First-principles data

## RuNiAu2 (space group P4mm)
DFT-r2SCAN results
remark: doubtful: the cells may be in different spin or electronic states, so their differences needn't come from the stated change
ΔHf: 0.2 eV atom⁻¹

## CaMgLa₂Ga₈ (space group P4̄m2), 1/1 SL
DFT-HSE06 results
ΔHf: -0.4 eV atom⁻¹

## NiPtAuZn (space group P4/mmm), 1/1 SL
DFT-r2SCAN results
ΔHf: -0.2 eV atom⁻¹

## Ag₂InGaO₄ (space group P2/m), 1/1 SL
PBEsol+D3 results
remark: doubtful: it includes the strain energy of another functional's geometry
ΔHf: -1.2 eV atom⁻¹

## Sc₈FeRuCo₂ (space group P2₁2₁2), 2/2 SL
DFT-r2SCAN results
ΔHf: -0.2 eV atom⁻¹

## TaPt₂ (space group Cmcm)
SevenNet-l3i5 (machine-learned potential) results
remark: doubtful
ΔHf: -0.8 eV atom⁻¹

## MgHfZrPd (space group P4mm)
DFT-PBEsol results
ΔHf: -0.4 eV atom⁻¹

## CaGeN (space group P4/nmm)
MACE-MPA-0 (machine-learned potential) results
ΔHf: -0.7 eV atom⁻¹

## Pb₂Si₅Ge₅ (space group Pm), 1/1 SL
r2SCAN-L results
remark: doubtful: it includes the strain energy of another functional's geometry
ΔHf: 0.2 eV atom⁻¹

## Sc₃BiS₂ (space group Immm)
SevenNet-l3i5 (machine-learned potential) results
ΔHf: -1.4 eV atom⁻¹

## TlRbLi₂TeSe (space group Pmm2), 3/3 SL
r2SCAN-L results
remark: doubtful: it includes the strain energy of another functional's geometry
ΔHf: -1.0 eV atom⁻¹

## Sc₂AsBi (space group R3̄m)
vdW-DF3-opt2 results
remark: doubtful: it includes the strain energy of another functional's geometry
ΔHf: -1.1 eV atom⁻¹